{"formula": "Hf4Zr3N8", "sg": "C2/m", "xc": "N12", "density of states within about 0.4 eV of the Fermi level [states/eV per atom]": 0.208}
{"formula": "HgPd5P", "sg": "P4/mmm", "case": "neutral Va_{Hg}, 28-atom cell, from the pure elements", "xc": "PET-OMat-S (machine-learned potential)", "defect formation energy [eV]": 1.80}